Relaxed structures from a DFT study of SiH2(NMe2)2 adsorbed on Si(111), with one H on each top Si atom

They can include metastable forms and reference structures, such as a clean host or a free molecule. Learned potentials proposed many of the starting structures, and made any amorphous part.

A slab (C4H32N2Si55), relaxed in r2SCAN+rVV10 with the first 27 atoms held:
93
Lattice="11.531 0 0 -5.7655 9.9862 0 0 0 31" pbc="T T F"
H 1.922 1.11 5
H 5.766 1.11 5
H 9.609 1.11 5
H 0 4.438 5
H 3.844 4.438 5
H 7.687 4.438 5
H -1.922 7.767 5
H 1.922 7.767 5
H 5.766 7.767 5
Si 1.922 1.11 6.496
Si 5.766 1.11 6.496
Si 9.609 1.11 6.496
Si 0 4.438 6.496
Si 3.844 4.438 6.496
Si 7.687 4.438 6.496
Si -1.922 7.767 6.496
Si 1.922 7.767 6.496
Si 5.766 7.767 6.496
Si 0 0 7.28
Si 3.844 0 7.28
Si 7.687 0 7.28
Si -1.922 3.329 7.28
Si 1.922 3.329 7.28
Si 5.766 3.329 7.28
Si -3.844 6.657 7.28
Si 0 6.657 7.28
Si 3.844 6.657 7.28
Si 3.841 0.001 9.629
Si 7.687 0.004 9.626
Si -1.923 3.329 9.632
Si 1.924 3.328 9.627
Si 5.767 3.329 9.633
Si -3.843 6.655 9.633
Si -0.004 6.655 9.626
Si 3.847 6.655 9.628
Si -5.764 9.985 9.627
Si 0.002 2.218 10.41
Si 3.845 2.22 10.42
Si 7.688 2.219 10.428
Si -1.921 5.547 10.428
Si 1.921 5.55 10.403
Si 5.767 5.547 10.429
Si -3.844 8.875 10.42
Si 0.001 8.876 10.4
Si 3.842 8.876 10.403
Si 1.919 5.552 12.748
Si 0.001 8.876 12.743
Si 3.839 8.876 12.748
Si 0.005 2.216 12.758
Si 3.844 2.22 12.774
Si 7.689 2.217 12.786
Si -1.92 5.548 12.786
Si 5.766 5.548 12.787
Si -3.844 8.875 12.774
Si 1.923 1.109 13.531
Si 5.763 1.097 13.527
Si 9.62 1.102 13.523
Si 0.011 4.432 13.523
Si 3.831 4.444 13.527
Si -1.913 7.775 13.527
Si 1.919 7.768 13.516
Si 5.754 7.775 13.527
Si 7.69 4.436 13.551
H 5.744 1.046 15.02
H 1.916 1.112 15.027
H 9.652 1.078 15.017
H 0.048 4.417 15.017
H 7.7 4.43 15.047
H 3.782 4.463 15.02
H -1.878 7.817 15.02
H 1.917 7.77 15.012
H 5.713 7.808 15.02
H 5.684 3.452 16.065
H 7.538 6.662 16.065
H 7.874 2.177 16.185
H -1.794 5.405 16.186
C 5.598 3.278 17.149
C -3.887 6.824 17.149
C 7.677 2.068 17.262
H 5.015 2.357 17.282
C -1.799 5.629 17.263
H -3.381 7.789 17.282
H 7.153 1.114 17.401
H -1.235 6.561 17.402
H 5.029 4.105 17.578
H 6.644 6.902 17.578
H 8.637 2.006 17.777
N 6.891 3.165 17.785
H -1.264 4.829 17.778
N -3.142 5.761 17.785
Si 7.608 4.481 18.628
H 6.489 5.127 19.354
H 8.665 3.871 19.468

A slab (C4H32N2Si55), relaxed in r2SCAN+rVV10 with the first 27 atoms held:
93
Lattice="11.531 0 0 -5.7655 9.9862 0 0 0 31" pbc="T T F"
H 1.922 1.11 5
H 5.766 1.11 5
H 9.609 1.11 5
H 0 4.438 5
H 3.844 4.438 5
H 7.687 4.438 5
H -1.922 7.767 5
H 1.922 7.767 5
H 5.766 7.767 5
Si 1.922 1.11 6.496
Si 5.766 1.11 6.496
Si 9.609 1.11 6.496
Si 0 4.438 6.496
Si 3.844 4.438 6.496
Si 7.687 4.438 6.496
Si -1.922 7.767 6.496
Si 1.922 7.767 6.496
Si 5.766 7.767 6.496
Si 0 0 7.28
Si 3.844 0 7.28
Si 7.687 0 7.28
Si -1.922 3.329 7.28
Si 1.922 3.329 7.28
Si 5.766 3.329 7.28
Si -3.844 6.657 7.28
Si 0 6.657 7.28
Si 3.844 6.657 7.28
Si 0.001 0 9.629
Si 3.843 0.005 9.631
Si 7.69 0.003 9.629
Si -1.922 3.326 9.629
Si 1.927 3.325 9.631
Si 5.765 3.329 9.636
Si 0.001 6.655 9.617
Si 3.849 6.657 9.63
Si 7.685 6.657 9.63
Si 0.002 2.219 10.416
Si 3.847 2.22 10.44
Si 7.688 2.22 10.426
Si -1.918 5.549 10.401
Si 1.921 5.549 10.4
Si 5.768 5.546 10.432
Si -3.842 8.876 10.414
Si 0.001 8.871 10.396
Si 3.845 8.876 10.416
Si -1.914 5.55 12.745
Si 1.92 5.55 12.743
Si 0.002 8.867 12.737
Si 0.003 2.219 12.768
Si 3.846 2.22 12.804
Si 7.689 2.22 12.783
Si 5.77 5.546 12.792
Si -3.841 8.876 12.765
Si 3.845 8.876 12.768
Si 1.918 1.104 13.54
Si 5.774 1.083 13.523
Si 9.614 1.108 13.533
Si 0.004 4.442 13.518
Si 7.71 4.446 13.533
Si 3.829 4.453 13.537
Si -1.915 7.765 13.516
Si 1.92 7.764 13.516
Si 5.769 7.772 13.534
H 5.8 0.97 15.01
H 1.895 1.086 15.035
H 9.619 1.105 15.03
H 0.005 4.454 15.014
H 3.744 4.523 15.026
H 7.792 4.483 15.023
H -1.902 7.763 15.013
H 1.907 7.761 15.013
H 5.771 7.791 15.031
H 5.845 3.297 15.705
H 5.895 5.484 16.455
H 3.8 2.317 16.574
Si 5.161 2.811 16.934
H 0.165 9.452 16.974
H 4.319 0.13 17.285
H 4.544 6.117 17.408
H 7.927 0.946 17.463
C 5.468 5.523 17.458
C 5.348 0.116 17.644
N 5.884 1.459 17.693
N 5.235 4.183 17.955
C 7.263 1.511 18.134
H 6.172 6.059 18.107
H 7.609 2.546 18.168
H -0.406 9.643 18.641
H 7.369 1.086 19.14
C 4.713 4.151 19.305
H 3.74 4.657 19.384
H 4.591 3.118 19.636
H 5.402 4.647 20

A slab (C4H32N2Si55), relaxed in r2SCAN+rVV10 with the first 27 atoms held:
93
Lattice="11.531 0 0 -5.7655 9.9862 0 0 0 31" pbc="T T F"
H 1.922 1.11 5
H 5.766 1.11 5
H 9.609 1.11 5
H 0 4.438 5
H 3.844 4.438 5
H 7.687 4.438 5
H -1.922 7.767 5
H 1.922 7.767 5
H 5.766 7.767 5
Si 1.922 1.11 6.496
Si 5.766 1.11 6.496
Si 9.609 1.11 6.496
Si 0 4.438 6.496
Si 3.844 4.438 6.496
Si 7.687 4.438 6.496
Si -1.922 7.767 6.496
Si 1.922 7.767 6.496
Si 5.766 7.767 6.496
Si 0 0 7.28
Si 3.844 0 7.28
Si 7.687 0 7.28
Si -1.922 3.329 7.28
Si 1.922 3.329 7.28
Si 5.766 3.329 7.28
Si -3.844 6.657 7.28
Si 0 6.657 7.28
Si 3.844 6.657 7.28
Si 7.688 -0.001 9.617
Si -1.92 3.334 9.631
Si 1.922 3.328 9.628
Si 5.765 3.333 9.63
Si -3.842 6.656 9.637
Si -0.004 6.655 9.63
Si 3.849 6.654 9.63
Si -5.762 9.985 9.629
Si -1.925 9.985 9.629
Si 0.001 2.218 10.414
Si 3.845 2.218 10.414
Si 7.689 2.216 10.398
Si -1.923 5.549 10.441
Si 1.922 5.549 10.408
Si 5.77 5.548 10.438
Si -3.843 8.873 10.431
Si 0.003 8.878 10.4
Si 3.842 8.877 10.399
Si 7.689 2.212 12.739
Si 0.006 8.88 12.743
Si 3.84 8.879 12.742
Si 0.002 2.216 12.764
Si 3.845 2.216 12.765
Si -1.921 5.549 12.806
Si 5.771 5.547 12.8
Si 1.923 5.551 12.756
Si -3.844 8.874 12.79
Si 1.924 1.111 13.535
Si 5.772 1.108 13.516
Si 9.607 1.106 13.516
Si 0.014 4.432 13.53
Si 3.837 4.436 13.523
Si 7.69 4.409 13.543
Si -1.902 7.784 13.538
Si 1.923 7.77 13.515
Si 5.747 7.778 13.535
H 1.923 1.123 15.031
H 5.783 1.105 15.012
H 9.597 1.102 15.012
H 7.688 4.291 15.031
H 0.055 4.414 15.025
H 3.801 4.428 15.017
H 1.923 7.776 15.012
H 5.657 7.84 15.024
H -1.823 7.854 15.027
H -3.81 6.612 15.646
H -1.78 5.655 16.18
H 5.095 3.983 16.799
H 3.853 6.258 16.756
Si 7.279 6.654 17.068
C -1.722 5.497 17.257
H -1.507 4.434 17.432
H -4.515 8.083 17.412
H 6.707 3.975 17.537
N 5.812 5.866 17.462
H 4.675 7.623 17.527
C 5.715 4.426 17.589
H -0.866 6.075 17.636
C 4.537 6.541 17.568
N -2.963 5.887 17.886
H 4.043 6.294 18.517
H 5.266 4.152 18.554
C -2.991 5.656 19.314
H 8.702 4.595 19.546
H 7.57 5.943 19.724
H -2.215 6.232 19.834

A slab (C4H32N2Si55), relaxed in r2SCAN+rVV10 with the first 27 atoms held:
93
Lattice="11.531 0 0 -5.7655 9.9862 0 0 0 31" pbc="T T F"
H 1.922 1.11 5
H 5.766 1.11 5
H 9.609 1.11 5
H 0 4.438 5
H 3.844 4.438 5
H 7.687 4.438 5
H -1.922 7.767 5
H 1.922 7.767 5
H 5.766 7.767 5
Si 1.922 1.11 6.496
Si 5.766 1.11 6.496
Si 9.609 1.11 6.496
Si 0 4.438 6.496
Si 3.844 4.438 6.496
Si 7.687 4.438 6.496
Si -1.922 7.767 6.496
Si 1.922 7.767 6.496
Si 5.766 7.767 6.496
Si 0 0 7.28
Si 3.844 0 7.28
Si 7.687 0 7.28
Si -1.922 3.329 7.28
Si 1.922 3.329 7.28
Si 5.766 3.329 7.28
Si -3.844 6.657 7.28
Si 0 6.657 7.28
Si 3.844 6.657 7.28
Si 0 0 9.63
Si 3.844 0.003 9.631
Si 7.686 0 9.629
Si -1.921 3.328 9.632
Si 1.92 3.326 9.631
Si 5.762 3.328 9.628
Si -3.837 6.657 9.626
Si -0.001 6.657 9.63
Si 3.844 6.658 9.624
Si 0 2.217 10.425
Si 3.842 2.22 10.427
Si 7.685 2.22 10.413
Si -1.919 5.545 10.425
Si 1.923 5.548 10.411
Si 5.77 5.551 10.398
Si -3.842 8.875 10.412
Si 0 8.876 10.418
Si 3.844 8.875 10.412
Si 5.773 5.555 12.741
Si -0.002 2.214 12.78
Si 3.84 2.222 12.785
Si 7.682 2.219 12.762
Si -1.916 5.542 12.782
Si 1.925 5.549 12.759
Si -3.841 8.874 12.762
Si 0 8.876 12.771
Si 3.843 8.874 12.761
Si 1.919 1.099 13.538
Si 5.765 1.109 13.534
Si 9.599 1.104 13.524
Si 0.014 4.435 13.535
Si 7.68 4.439 13.523
Si 3.858 4.454 13.514
Si -1.922 7.765 13.533
Si 1.923 7.764 13.527
Si 5.767 7.767 13.522
H 1.907 1.06 15.032
H 5.776 1.108 15.031
H 9.573 1.083 15.017
H 0.051 4.437 15.03
H 7.639 4.443 15.017
H 3.899 4.511 15.005
H -1.925 7.773 15.03
H 1.927 7.759 15.024
H 5.768 7.755 15.018
H 3.268 2.559 16.352
H 9.516 3.13 16.431
H 1.954 3.749 16.401
H -1.772 4.882 16.503
H -0.362 1.445 16.734
C 2.641 3.168 17.019
C -1.779 3.96 17.1
H 3.306 3.872 17.538
N -0.494 3.751 17.729
H 8.936 4.05 17.832
Si 0.204 2.193 17.893
N 1.906 2.353 17.959
H 0.01 5.778 17.957
H 3.343 0.815 18.184
C -0.077 4.864 18.558
C 2.76 1.526 18.785
H 0.897 4.657 19.004
H -0.122 1.43 19.135
H 3.472 2.144 19.347
H -0.792 5.066 19.368
H 2.164 0.958 19.5
